compound  symmetry  system  functional  nitrogen–sulfur bond distance in the defect center [Å]
2H-tungsten disulfide  P63/mmc  N replacing S complexed with a W vacancy, 2H phase, experimental lattice parameters, 0 charge state, Cs symmetry  RPBE  1.827